Crystal, System, Functional, Remark, "Log10 of the rate of crossing the barrier in s⁻¹ (from the gas at 1 Torr, per free site, 25 °C)", "Log10 of the rate of crossing the barrier in s⁻¹ (from the gas at 1 Torr, per free site, 250 °C)", "Log10 of the rate of crossing the barrier in s⁻¹ (from the gas at 1 Torr, per free site, 600 °C)", "Log10 of the rate constant of crossing the barrier in s⁻¹ (from the adsorbed state, 25 °C)", "Log10 of the rate constant of crossing the barrier in s⁻¹ (from the adsorbed state, 250 °C)", "Log10 of the rate constant of crossing the barrier in s⁻¹ (from the adsorbed state, 600 °C)"
α-cristobalite SiO2(101) with 4.9 NH2 per nm², "etch step (*O)2SiF2 + HF(g) → (*O)SiF3 + *OH (HF breaking the Si-O back bond; once the site has reacted with 1 HF), 1.63 nm² cell", transition-state theory on HSE06-D3(BJ)//r2SCAN+rVV10 with a CCSD(T) cluster correction, "r2SCAN+rVV10 missed its lab check on barriers; the surface is metastable, as it has a lower form", -14.3, -7.5, -3.7, -12.9, -2.2, 3.6